Hf1 Se6 Ta1 Zr1 (No. 156), niobium substituting for tantalum, 1/4 substitution | HSE06+D3(BJ) | density of states within about 0.4 eV of the Fermi level: 0.226 states/eV per atom
niobium disulfide (No. 166) | mBEEF | density of states within about 0.4 eV of the Fermi level: 0.511 states/eV per atom